{"compound": "H/Si(100)-(2×1) at 1 ML coverage (one H on each dimerized Si)", "system": "band of the Si-H stretch of SiH bonded to three Si (one mode per cell) at the reacting site before the step Si-H* + HfCl4 → Si-HfCl3* + HCl, 1.2 nm² cell", "method": "PBEsol", "mean length of the stretching bonds [Å]": 1.506}
{"compound": "amorphous SiO2 with a surface OH density of 4.1 nm⁻²", "system": "band of the O-H stretch of weakly hydrogen-bonded OH bonded to Si (2 modes per cell) at the reacting site after the step O-H* + O-MoCl4* → (O)2MoCl3* + HCl (earlier: MoCl5 binds at O-H and loses Cl as HCl), 1.5 nm² cell", "method": "PBEsol", "remark": "one small patch, and a learned potential made the glass; the product may have lower forms", "mean length of the stretching bonds [Å]": 0.983}